Simulation summary

NbMoRuC(11-20) surface (P-6m2), 7.5 Å thick film
functional: rev-vdW-DF2
density of electronic states g(E) within roughly 0.2 eV on either side of the Fermi level: 0.736 states/eV per atom